MoO6VY2 (No. 14) by HSE06 → ΔEf -3.0 eV per atom
Al2BN3 (No. 4) by r2SCAN → ΔEf -1.4 eV per atom
AsS2 (No. 4) by r²SCAN+rVV10 → calculated density 3.39 g/cm³, energy relative to competing phases 18 meV/atom, cohesive energy Ec 3.20 eV per atom
Mn2Co3 (R-3m) by r2SCAN → maximum local magnetic moment 3.41 Bohr magnetons, magnetization 2.43 T, modulus of the electron spin polarization P(EF) 42 %, ferromagnetic stabilization energy relative to the lowest competing magnetic order 21 meV per magnetic atom
MoO4Sc (No. 60) by r²SCAN+U → modulus of rigidity (G) 85 GPa, Young's modulus (Y) 221 GPa
Cu6NiSn (No. 51) by r2SCAN → calculated density 8.87 g/cm³, energy relative to competing phases 61 meV/atom, cohesive energy Ec 3.90 eV per atom, density of states at the Fermi level 0.34 per eV per atom
MnFeF5 (C2/c) by r²SCAN+U → K0 46 GPa
Nb4Si (No. 100), spin polarization neglected by r2SCAN → ΔEf -0.3 eV per atom
Cu2HfS3 (Cmc21), no spin by r²SCAN+rVV10 → volume per atom 18 Å^3/atom
AgAu2P5Ti (No. 12) by r²SCAN+rVV10 → volume per atom 17 Å^3/atom
Co3La2Ni7 (No. 51) by r2SCAN → magnetic moment 0.6 μB per atom
Pb2ScRuO6 (C2/m) by r2SCAN → K0 168 GPa
BaCo8RuSi4 (No. 140) by r2SCAN → ΔEf -0.2 eV per atom
chalcopyrite InLiS2, (111) face by r²SCAN+rVV10 → surface energy σ 0.8 J/m2
MgS6Sc2Ta (No. 162) by r²SCAN+rVV10 → ΔEf -1.6 eV per atom
AlTiSe3 (R3m) by r²SCAN+rVV10 → computed energy gap 0.0 eV
VCr3Ru4Pt3Be3 (Pmm2) by r2SCAN → volume per atom 12 Å^3/atom
Ag3Bi3GaSc (No. 99) by r²SCAN+rVV10 → calculated density 9.07 g/cm³, energy relative to competing phases 65 meV/atom, cohesive energy Ec 3.22 eV per atom, density of states at the Fermi level 0.26 per eV per atom
Al7MnTi8 (No. 139) by PBEsol → magnetic moment 0.0 μB per atom
LaRh (P63/mmc) by r2SCAN → ΔEf -0.7 eV per atom; vs experiment: LaRh (Cmcm): formation enthalpy -113 kJ/mol, or -0.584 eV/atom (298 K, high temperature calorimetry)
BiCo2GaO5 (No. 2) by r²SCAN+U+rVV10 → maximum local magnetic moment 2.57 Bohr magnetons, magnetization 0.00 T, ferromagnetic stabilization energy relative to the lowest competing magnetic order -46 meV per magnetic atom
NbPdRh2 (No. 166), (01-12) face by r2SCAN → surface energy σ 2.4 J/m2
Sr3GaO2 (Pmmn) by r2SCAN → volume per atom 21 Å^3/atom
F2NNb (No. 14) by r²SCAN+rVV10 → magnetic moment 0.0 μB per atom